DFT results

[DFT (r2SCAN)] U2Mo (space group Fmmm): largest atomic moment = 0.12 μB, magnetisation = 0.00 T, size of the spin polarisation at Fermi level = 0.0 %
[DFT-PBE] tetragonal La₂InSn₂ (space group P4/mbm): energy of formation = -0.69 eV/atom
[DFT (r2SCAN)] rhombohedral La₂Ni₂Zn₁₅ (space group R3̄m): density = 7.60 g/cm³, energy above competing phases = 46 meV/atom, cohesive energy = 2.34 eV/atom, states at Fermi level = 0.42 per eV per atom
[DFT-PBE] βII-Li₂ZnSiO₄: volume = 10.4 Å³/atom
[DFT (r2SCAN)] rhombohedral GdRhC₆ (space group R3̄m): energy of formation = -0.17 eV/atom
[the learned potential PET-MAD] Ra(N3)2 (space group C2/c): height above the crystal of the lowest other structure found, in a learned potential at its own relaxed structures = -125 meV per atom
[r²SCAN+U] Na3TlFe2O6 (space group C2/m): energy of formation = -1.59 eV/atom
[DFT-PBE] cubic Cs₂MnBr₆ (space group Fm3̄m): energy of formation = -1.20 eV/atom
[r²SCAN+rVV10] tetragonal La₄MgZnSi₄ (space group P4/m): density = 5.10 g/cm³, energy above competing phases = 67 meV/atom, cohesive energy = 4.65 eV/atom, states at Fermi level = 0.41 per eV per atom
[r²SCAN+rVV10] monoclinic MoReO₄Cl₂ (space group P2₁/m): energy of formation = -1.61 eV/atom
[DFT (r2SCAN)] orthorhombic NaB₃CN₂ (space group Amm2): volume = 11.2 Å³/atom
[DFT (r2SCAN)] rhombohedral Rb₂KYF₆ (space group R3): volume = 21.0 Å³/atom
[DFT-PBEsol] Na3W2Mo2O13 (space group I4/mmm): volume = 12.7 Å³/atom
[r²SCAN+U] AgMo2F14 (space group P-1): density = 4.03 g/cm³, energy above competing phases = 52 meV/atom
[r²SCAN+rVV10] Sc(OH)2Br (space group Pnma): calculated band gap = 2.93 eV
[r²SCAN+D4] ZrCl (space group R-3m): calculated band gap = 0.00 eV